Calculated properties

RbKCoF5 (C2/m)
functional: PBE+U
unit-cell parameter a: 13.38 Å
cell parameter along the b axis: 5.921 Å
lattice constant c: 7.547 Å
β (conventional cell): 118.0 deg

tetragonal Ti2Ta2Co5Ni (P4mm), +1% uniaxial deformation along [001]
functional: GGA-PBEsol
average volume per atom: 12.7 Å3/atom

WMoS2Te2 (P3m1), -2% biaxial strain in the (0001) plane
functional: PBE+D3(BJ)
unit-cell parameter a: 3.247 Å
lattice constant c: 26.02 Å
mass density: 8.375 g/cm^3
average nearest-neighbour interatomic distance: 2.531 Å
minimum first-shell coordination distance d_min of S: 2.401 Å
longest S bond length in the first coordination shell: 2.426 Å

rhombohedral SiC (R-3m), +1.6% uniaxial deformation along [11-20]
functional: HSE06@PBE
computed energy band gap: 1.24 eV
experiment: unstrained SiC (phase not stated): band gap = 3.26 eV

tetragonal CdSn2ZnO4 (P4mm)
functional: rVV10
formation enthalpy: -1.23 eV/atom

trigonal SrAl2HfO6 (P-3m1)
functional: LDA
conduction-band effective mass: 1.35 m0

rhombohedral CdZnTe2 (R3m), +2% biaxial strain in (0001), no Poisson relaxation
functional: LDA
conduction-band effective mass: 0.06 m0

rhombohedral LaYFe2O6 (R32)
functional: GGA-PBE
formation enthalpy: -2.37 eV/atom

tetragonal AuBr (P42/ncm), -1.2% (001) biaxial strain
functional: PBE+D3
hole effective mass mh* harmonically averaged over directions: 0.751 m0
E_strain: 0.938 meV per atom
mean in-plane normal stress in the tension-positive convention: -0.473 GPa

orthorhombic KBiNb2O6 (Amm2)
functional: SevenNet-l3i5 (machine-learned potential)
remark: without LO-TO splitting
maximum zone-center phonon frequency (no LO-TO splitting): 540 1/cm

monoclinic InGaAsSb (Pm), -3% (010) biaxial strain
functional: GGA-PBEsol
average volume per atom: 27.4 Å3/atom

monoclinic InGa5P6 (Cm)
functional: r²SCAN
average volume per atom: 21.1 Å3/atom

orthorhombic SrPbTi2O6 (Pmm2), pressurized to 4 GPa
functional: PBE+U
computed lowest direct band-gap energy E_dir: 2.765 eV

V2TaNbO8 (Imm2)
functional: GGA-PBE
electronic density of states near the Fermi level (within about 0.4 eV): 0.375 states/eV per atom
spin polarization near EF: 93.33 %
largest local magnetic moment (spin contribution): 1.741 μ_B

ε-Ag3Sn (Pmmn), -1.2% (001) biaxial strain
functional: MACE-MPA-0 (machine-learned potential)
E_strain: 1.367 meV per atom
mean in-plane normal stress in the tension-positive convention: -0.952 GPa

hexagonal LaAl3C3 (P63/mmc)
functional: BLYP
electronic density of states near the Fermi level (within about 0.4 eV): 0.154 states/eV per atom

cubic CaTiO3 (Pm-3m)
functional: WC
remark: doubtful: it includes the strain energy of another functional's geometry
formation enthalpy: -3.20 eV/atom
experiment: CaTiO3 (Pnma): formation enthalpy = -1660.6 kJ/mol (298 K)

rhombohedral Na5F3Cl2 (R-3m), pressurized to 3 GPa
functional: GGA-PBEsol
average volume per atom: 14.9 Å3/atom

hexagonal VGa2 (P6222)
functional: MACE-MPA-0 (machine-learned potential)
arithmetic mean of the Voigt and Reuss shear moduli: 43.33 GPa
polycrystalline Young's modulus (Hill): 116.3 GPa
second-order elastic constant C11: 199.7 GPa
second-order elastic constant C12: 91.04 GPa
second-order elastic constant C13: 69.15 GPa
second-order elastic constant C33: 252.7 GPa

monoclinic Sc2TaVAl2As2 (Pm), pressurized to 1.5 GPa
functional: GGA-PBEsol
computed energy band gap: 0.00 eV

monoclinic Ga6P5As (Cm)
functional: WC
remark: doubtful
conduction-band effective mass: 0.23 m0

CuBr, two-dimensional crystal
functional: GGA-PBEsol
average nearest-neighbour interatomic distance: 2.453 Å
vertical height h between the lowest and highest atoms: 3.588 Å
unit-cell parameter a: 3.862 Å
mean bond length between the Br site and its 4 nearest neighbours: 2.490 Å

trigonal WSiC2 (P3m1), applied [11-20]–[1-100] shear of +4.5%
functional: rVV10
computed energy band gap: 0.00 eV

orthorhombic AgSbS2 (Pmmm), +2.4% (001) biaxial strain
functional: GGA-PBEsol
longest Sb bond length in the first coordination shell: 2.701 Å
strain perpendicular to the (001) plane: -1.758 %